Simulation summary

- trigonal MgCd₃S₃Se (space group P3m1, #156), at 2 gigapascals: DFT-LDA volume 23 Å3/atom
- monoclinic In₄N₂PAs (space group Pm, #6): r2SCAN meta-GGA volume 21 Å3/atom
- V5Ni (space group Cmmm), at 6 GPa: PET-OMat-S (machine-learned potential) volume 13 Å3/atom
- monoclinic K₅AuI₂Br₂ (space group Cm, #8): PET-OMAD-S (machine-learned potential) volume 38 Å3/atom
- rhombohedral ordered HgS₀.₂₅Te₀.₇₅ (space group R3m, #160): Stillinger-Weber (force field) volume 31 Å3/atom
- hexagonal HfZrSnC (space group P6₃mc, #186): TPSS volume 18 Å3/atom
- cubic KSrMg₄ (space group F4̄3m, #216): PET-OMAD-S (machine-learned potential) volume 32 Å3/atom
- monoclinic In₂AlGaSbAs₃ (space group Cm, #8): SevenNet-0+D3(BJ) (machine-learned potential) volume 27 Å3/atom